DFT results

r²SCAN+rVV10 predicts that a film of hexagonal Mg (0001) on hexagonal YSi₂ (101̄1) has a work of interfacial separation of 1.33 J/m^2, a shortest nearest-neighbour distance across the interface of 2.68 Å and a work function difference (Mg minus YSi₂) of -0.311 eV.
r²SCAN+rVV10 predicts that a film of cubic MgS (100) on orthorhombic Ta₃I₇ (001) has a work of interfacial separation of 0.196 J/m^2, a shortest nearest-neighbour distance across the interface of 3.10 Å and a dipole potential step across the interface of 0.359 eV.
r²SCAN+rVV10 predicts that Fm-3m NaI(100) on Pmn21 Cu2ZnSiS4(110) has a work of interfacial separation of 0.246 J/m^2, a shortest nearest-neighbour distance across the interface of 2.75 Å and a dipole potential step across the interface of -0.359 eV.
r²SCAN+rVV10 with HSE06 band edges gives P63/mmc Ru(10-11) on I41/amd ScPO4(110) (remark: this method failed a lab check: a barrier's change between two metals on one substrate) an n-type Schottky barrier height of 2.21 eV and a p-type Schottky barrier height of 4.50 eV.
HSE06 with r²SCAN's spin-orbit shift gives MoO3 on InSe (remark: unreliable, as it has next to no gap) a calculated band gap Eg of InSe of 2.39 eV and a calculated band gap Eg of MoO₃ of 3.04 eV.
r²SCAN+rVV10 predicts that P4/mbm RbAlF4(100) on R-3m RbNdO2(0001) has a work of interfacial separation of 0.423 J/m^2, a shortest nearest-neighbour distance across the interface of 2.72 Å and a dipole potential step across the interface of 1.87 eV.
a dielectric-dependent hybrid+SOC gives the β-Al₀.₂₅In₀.₂₅Ga₁.₅O₃/β-Al₁.₅In₀.₂₅Ga₀.₂₅O₃ interface, coherently strained to (010)-oriented β-Al₀.₂₅In₀.₂₅Ga₁.₅O₃ a conduction band offset Ec(β-Al₁.₅In₀.₂₅Ga₀.₂₅O₃) − Ec(β-Al₀.₂₅In₀.₂₅Ga₁.₅O₃) of 0.927 eV, a calculated band gap Eg of β-Al₀.₂₅In₀.₂₅Ga₁.₅O₃ of 4.94 eV and a calculated band gap Eg of β-Al₁.₅In₀.₂₅Ga₀.₂₅O₃ of 6.07 eV.
r²SCAN+rVV10 gives I41/amd TiO2(101) on I-42d CuAlS2(110) a work of interfacial separation of 1.21 J/m^2, a shortest nearest-neighbour distance across the interface of 1.77 Å and a dipole potential step across the interface of -0.400 eV.